Q: What does ωB97M-V/C-PCM//B3LYP-D4 give for the aqueous oxidation of the Si-Si bond of Si(SiH3)(OH)2-SiH3 (a cluster model of silicon) by H2O2 with H3O⁺ (3 extra explicit H2O, preassociated etchant at 1 mol/L, multistep oxidation) (remark: this method missed its lab check; the change with temperature is unreliable)?
A: The log10(k_Eyring/s⁻¹) per bond at 80 °C with 1 mol/L pre-associated etchant is -2.0.

Task: estimate the r2SCAN result for an O atom (bonded to 4 Zn; 3.42 Å from the defect) at an O vacancy (charge +2; the missing O was bonded to 2 Ga and 1 Zn; nearest metals Ga at 2.1 Å, Zn at 2.2 Å, Ga at 2.6 Å, Zn at 3.0 Å and In at 3.2 Å) in amorphous InGaZnO4 (remark: such values missed their lab check; a learned potential made the glass).
Answer: ¹⁷O quadrupole coupling constant (C_Q) 2.33 MHz and EFG tensor asymmetry 0.08